Calculated properties

aluminum lanthanum hafnium titanium oxide glass (Al₀.₄₂La₀.₃₆Hf₀.₁₁Ti₀.₁₁O₁.₆₁) / r2SCAN with HSE06's shift (remark: a learned potential made the glass) / calculated Tauc gap: 4.65 eV / refractive index at 633 nm: 1.935
Al-Si-O glass (cation ratio Al:Si = 84:16) / r2SCAN with HSE06's shift (remark: a learned potential made the glass) / calculated Tauc gap: 5.77 eV / refractive index at 633 nm: 1.641
amorphous Hf60Al16Zr16Ba8 oxide / r²SCAN (remark: a learned potential made the glass) / total dielectric constant (electronic + ionic): 16.9
ITZO glass (Sn:In:Zn = 65:24:11) / r2SCAN with HSE06's shift (remark: a learned potential made the glass) / refractive index at 633 nm: 2.082
Hf-La-Si-O glass (cation ratio Hf:La:Si = 79:14:7) / r2SCAN+rVV10 (remark: a learned potential made the glass) / dens.: 8.322 g/cm3 / elastic modulus (E): 117 GPa / average cation coordination number: 6.24 / avg. bond length: 2.140 angstrom / energy of formation ΔE_f: -3.68 eV per atom
amorphous Si75Y25 oxynitride with 75% N / r²SCAN (remark: a learned potential made the glass) / total dielectric constant (electronic + ionic): 11.3
amorphous Ga44Zn35Ge21 oxide / r²SCAN (remark: a learned potential made the glass) / total dielectric constant (electronic + ionic): 11.9
Al₂₁.₁Y₁₂.₈Hf₇.₄O₄₄.₆N₁₄.₁ glass / r2SCAN with HSE06's shift (remark: a learned potential made the glass) / calculated Tauc gap: 4.47 eV / refractive index at 633 nm: 2.002
aluminum magnesium silicon oxide glass (Al₀.₅₅Mg₀.₃₁Si₀.₁₄O₁.₄₁₅) / r²SCAN (remark: a learned potential made the glass) / per-atom formation energy: -3.023 eV per atom
Al₂₃.₁Zr₈.₉Hf₈.₅O₃₉.₉N₁₉.₇ glass / r2SCAN+rVV10 (remark: a learned potential made the glass) / dens.: 5.350 g/cm3 / elastic modulus (E): 145 GPa / average cation coordination number: 4.99 / avg. bond length: 1.991 angstrom / energy of formation ΔE_f: -2.72 eV per atom
amorphous Zr59Y21Ti20 oxide / r2SCAN+rVV10 (remark: a learned potential made the glass) / dens.: 5.212 g/cm3 / elastic modulus (E): 132 GPa / average cation coordination number: 6.45 / avg. bond length: 2.143 angstrom / energy of formation ΔE_f: -3.65 eV per atom
amorphous Si41B24Al18La17 oxynitride with 17% N / r2SCAN+rVV10 (remark: a learned potential made the glass) / dens.: 3.311 g/cm3 / elastic modulus (E): 81.6 GPa / average cation coordination number: 4.30 / avg. bond length: 1.890 angstrom / energy of formation ΔE_f: -2.72 eV per atom